According to r²SCAN+rVV10 on rev-vdW-DF2 geometries, an ordered monolayer of the phosphonic acid C8H19O3P (R-PO(OH)2 → RPO3* + H2, R = octyl) on bare Cu(100) (5.26 molecules per nm², 2 per cell) (remark: this kind of calculation missed its lab check; such changes were mostly too negative) has a change in work function after coating (Δφ) of 0.45 eV.